Q: What does SG4 give for ordered PbSn2Cd0.5Hg0.5Te4 in Fmmm, no. 69?
A: The E_mix (ref. PbSn2HgTe4 and PbSn2CdTe4, both Pmmm) is -0.390 meV per atom.